Computed values

When rutile MoO₂ is calculated with r2SCAN, the heat of formation is -2.04 eV per atom. Experimentally, it has a formation enthalpy of -130 kcal/mol, or -1.879 eV/atom (tetragonal, TiO2 type, 298 K). When Ta7Ru6B8 in P6/m is calculated with r2SCAN, the heat of formation is -0.71 eV per atom. When O₂H₅Br in Pm is calculated with optB86b-vdW, the heat of formation is -0.87 eV per atom. When BeOs₃Ta₃Si₂ in P6̄2m is calculated with r2SCAN, the heat of formation is -0.55 eV per atom. When Sn₂Pt₂MnNb in I4̄2d is calculated with PBE, the heat of formation is -0.41 eV per atom. When ZnCr2Se4 in Fd-3m is calculated with PBE, the heat of formation is -0.59 eV per atom. When SCl₅PO in P2₁/m is calculated with r²SCAN+D4, the heat of formation is -0.85 eV per atom. We ran r²SCAN+rVV10 on BaFrSb in P4/nmm and found that its heat of formation is -0.95 eV per atom. We ran PBE on CrNiKF₆ in F4̄3m and found that its heat of formation is -2.38 eV per atom. When Au₃Pt₁₁La₄ in R3̄m is calculated with r2SCAN, the heat of formation is -0.90 eV per atom. We ran r2SCAN on Au₄Pt₁₃Sr₂ in R3̄m and found that its heat of formation is -0.33 eV per atom. When CsV2HSe2 in P4/mmm is calculated with r²SCAN+rVV10, the heat of formation is -1.03 eV per atom.